Simulation summary

Crystal	Symmetry	System	Functional	Remark	Result
Ni₂Ge₃O₈	C2/m	(110) surface, 9.8 Å thick film	r2SCAN	-	total magnetic moment per atom 0.3 μB per atom
imiterite (Ag2HgS2)	P21/c	(010) surface, 7.9 Å film	PBEsol	-	electron affinity χ 4.7 eV
GaAlSe₃	Cmc2₁	two-dimensional structure, thickness of 3 layers	LDA	-	E_vac − E_VBM 6.2 eV
Ca2NH	R-3m	(11-20) surface, 7.1 Å film	HSE06	-	calculated minimum direct band gap 1.971 eV
MgRh₄In₃	I4/mmm	neutral antisite In on the Mg sublattice (In_Mg), 32-atom host supercell	r2SCAN+SOC	-	density of states N(E) averaged over approximately EF ± 0.4 eV 0.285 states/eV per atom
AgFeO₂	C2/c	(001) surface, 7.4 Å thick film	HISS	doubtful: the run may have ended in a false, metastable or unconverged electronic or spin state	maximum local spin moment 2.599 μ_B
CuMn₂S₄	Fd-3m	N replacing S (N_S), x_N = 6.25%	r2SCAN	-	density of states N(E) averaged over approximately EF ± 0.4 eV 0.326 states/eV per atom; DOS spin polarization near EF 78.54 %; net magnetic moment of the simulation cell (spin only) 26.96 μ_B; maximum local spin moment 3.128 μ_B
ScSb	P6₃/mmc	-	WC	-	calculated band gap 0.0 eV